Computed values

| crystal | symmetry | theory | net magnetic moment [μB per atom] |
|---|---|---|---|
| AgBi$_{3}$O$_{4}$Br$_{2}$ | No. 38 | r²SCANh | 0.00 |